Calculated properties

Calculations on InAl3P4 (P-43m) (carriers: holes) with PBEsol, with HSE06's band energies yield a full-matrix-element hole mobility along the axis where it is largest of 92 cm²/(V s), a weighted hole mobility μ(m*_DOS/m_e)^(3/2) of 180 cm²/(V s), a hole transport relaxation time τ_h of 39 fs, a p-type Seebeck coefficient magnitude predicted by that model for 10¹⁸ carriers/cm³ of 510 uV/K, a percentage of hole resistivity due to acoustic phonon scattering (rounded to the nearest 5%) of 25 % and a hole density-of-states effective mass (HSE06 bands) of 1.55 m₀.
Calculations on the (011) surface of Tb6Ni2Hg (Immm) (no spin) with r2SCAN meta-GGA yield a work function φ of 3.03 eV.
With r²SCAN+rVV10, we obtain for a (0001)-oriented surface of ZnBa3O4 (R-3c) (remark: may be polar) a surface energy γ of 0.89 J/m2.
Calculations on PtTi2N (Cmcm) with r2SCAN meta-GGA yield a √⟨v_F²⟩ of 3.83 10⁵ m/s, an a-axis plasma frequency of 4.17 eV, a b-axis plasma energy ħω_p of 2.50 eV and a c-axis plasma energy ħω_p of 4.05 eV.
With r2SCAN meta-GGA, we obtain for a (201)-oriented surface of BiBaBS4 (P-1) a surface energy γ of 0.20 J/m2.
With r²SCAN+rVV10, we obtain for ZrPbO4 (P2/c) a ΔE_f of -2.37 eV per atom.
Calculations on BiAlCdTe (Pca21) (temperature: 300, bands: hse06, carriers: electrons, doping: 19) with strained cells' levels (r²SCAN, without spin-orbit coupling) yield an electron deformation potential of 6.3 eV.
Calculations on Eu2AsI (R-3m) with r2SCAN meta-GGA yield a volume of 33.3 Å³/atom.
With r2SCAN meta-GGA, we obtain for a (10-13)-oriented surface of Be3Pd2Rh (P-3m1) a work function φ of 4.69 eV.
Calculations on geikielite (TiMgO3) with Boltzmann equation in the hybrid HSE06 yield a fraction of the lattice thermal conductivity due to wave-like tunneling at room temperature with the HSE06 hybrid functional of 5.21 %, a ratio of κ_L along the most conductive direction to that along the least conductive at room temperature (Boltzmann transport, HSE06) of 1.10, a κ_L along the lowest-κ direction at room temperature (HSE06, BTE) of 10.48 W m-1 K-1, a mean relative phonon linewidth at room temperature (HSE06) of 1.9 % and a direction-averaged lattice thermal conductivity κ_lat at room temperature from the HSE06 phonon BTE of 11.14 W m-1 K-1. In experiments on it, the thermal conductivity is 7.53 W/(m K) (commercial dielectric ceramic grade).
Calculations on AlInZnTe4 (P2/m) with r²SCAN+rVV10 yield a rigidity modulus of 17 GPa and an elastic modulus of 42 GPa.
With r²SCANh, we obtain for CsKCl2O8 (R-3m) a ΔE_f of -0.73 eV per atom.
With HSE06 hybrid DFT, we obtain for KCdAs (P4/nmm) a calculated minimum direct band gap of 0.90 eV.
With r2SCAN meta-GGA, we obtain for BiP5 (P21) a ΔE_f of 0.04 eV per atom.
Calculations on NiMnIn2O6 (P21/c) with r²SCAN+rVV10 yield a rigidity modulus of 88 GPa and an elastic modulus of 232 GPa.
With r2SCAN meta-GGA, we obtain for a (100)-oriented surface of beta-Ti4Bi2O11 a surface energy γ of 0.85 J/m2.
Calculations on Mo2Ba3O9 (R-3c) with Boltzmann equation in r²SCAN yield a ratio of coherence conductivity κ_c to total lattice thermal conductivity κ_L at room temperature (BTE with the r2SCAN functional) of 38.68 %, a κ_L,max/κ_L,min at room temperature (r2SCAN, BTE) of 1.28, a lowest directional κ_L at room temperature (r2SCAN, phonon BTE) of 1.08 W m-1 K-1, a r2SCAN Boltzmann-equation mean phonon linewidth relative to frequency at room temperature of 6.74 % and an average κ_L at room temperature (BTE, r2SCAN) of 1.18 W m-1 K-1.
Calculations on Ta6Cu11O26 (P-1) with r²SCAN+U yield a bulk modulus K of 85 GPa.
Calculations on KReO4 (I41/a) with DD-RSH-CAM with spin-orbit coupling yield a calculated minimum direct energy gap less the fundamental gap with the dielectric-dependent range-separated hybrid DD-RSH-CAM of 0.00 eV.
With r2SCAN meta-GGA, we obtain for Zr5Ge3 (P63/mcm) a volume of 19.9 Å³/atom.
Calculations on sulphotsumoite (Bi3Te2S) with r²SCAN+rVV10 yield a volume of 32.4 Å³/atom.
With HSE06 hybrid DFT, we obtain for InAlO2 (R-3m) a ΔE_f of -2.22 eV per atom.
Calculations on Cu2BeGeS4 (I-42m) with r2SCAN meta-GGA yield a net spin moment of 0.00 μB per atom.
Calculations on SnMg2SiN4 (I-42m) with r2SCAN meta-GGA yield an average sound velocity v_m of 4.91 km/s, a longitudinal sound velocity along the fastest direction of 8.85 km/s, a slowest speed of sound in any crystal direction of 2.95 km/s, a longitudinal acoustic impedance of the polycrystalline aggregate of 34.8 MRayl and a Cahill's glass limit of the phonon thermal conductivity at room temperature of 1.36 W m-1 K-1.
Calculations on ZnWO4 (P2/c) with r²SCAN+rVV10 yield a rigidity modulus of 60 GPa and an elastic modulus of 161 GPa.
With r2SCAN meta-GGA, we obtain for a (40-41)-oriented surface of CdAg6 (R-3) a work function φ of 4.16 eV.
With r2SCAN meta-GGA, we obtain for NiLaGe2 (Cmcm) a rigidity modulus of 56 GPa and an elastic modulus of 142 GPa.
Calculations on the (11-1) surface of CaGa6Te10 (C2) with r²SCAN+rVV10 yield a surface energy γ of 0.33 J/m2.
Calculations on BaY2Te4 (Pnma) with r2SCAN meta-GGA yield a crystallographic density D_x of 5.44 g/cm^3, a signed distance to the hull of all other phases (positive above) of -33 meV atom⁻¹ and a crystal binding energy relative to isolated atoms of 4.62 eV per atom.
Calculations on a (10-13)-oriented surface of HfTlTe2 (P-3m1) with r2SCAN meta-GGA yield a work function φ of 3.63 eV.
Calculations on a (201)-oriented surface of In3AsSe2S (Cm) with r²SCAN+rVV10 yield a surface energy γ of 0.54 J/m2.
Calculations on MgIn2GeN4 (I-42m) with HSE06 hybrid DFT yield a calculated minimum direct band gap of 1.98 eV.